First-principles data

m-hafnium dioxide, substitutional Zr on the Hf site neighboring substitutional F on the O site, charge 0, spin 1/2, on the O site with 3 Hf at a mean 2.08 Å, about C1 symmetry, nucleus: Hf with 7 O at 2.05 to 2.25 Å, 3.36 Å from the atom with the most spin by r²SCAN on HSE06 geometries (remark: hardly checked against measurements for such a metal; the isotropic part lacks core polarization) -> ¹⁷⁷Hf Fermi contact hyperfine interaction 13.8 MHz, dipolar ¹⁷⁷Hf hyperfine coupling constant T (A∥ = a_iso + 2T) -0.48 MHz